Simulation summary

compound; space group; theory; remark; alloy formation enthalpy from the Amm2 parent compounds Sr3LaRuZnO8 and Ba3LaRuZnO8 [meV/atom]
Ba2SrLaRuZnO8; #38; HSE06 hybrid DFT; doubtful: the cell and its end members may not have kept one structure; 16.00